Calculated properties

Within DD-r2SCAN, a vacancy of O next to a vacancy of Zr in HfZrO4 (Pc) (on the O site with 2 Hf + 1 Zr neighbours at a mean 2.11 Å, net spin 0 μB at charge +2 and 1 μB at charge +1, in a metastable form at charge +2) (remark: a lower electronic state was found; the host also self-traps holes; such values missed their lab check) is found to have a vertical photoionization energy for hole emission from charge state +2 of 5.53 eV.
The complex formed by a fluorine dopant on an oxygen site and a barium dopant on a hafnium site (F<sub>O</sub>–Ba<sub>Hf</sub>) in monoclinic HfO<sub>2</sub> (No. 14) (O site with 3 Hf ligands, mean bond length 2.08 Å, net spin moment 0 μB when the charge is +1 and 1 μB when it is 0) was studied in HSE06 (remark: one charge is never the lowest (negative U); the host also self-traps holes; such energies were too low in their lab check), where its vertical photoionization energy for hole emission from charge state +1 equals 5.48 eV.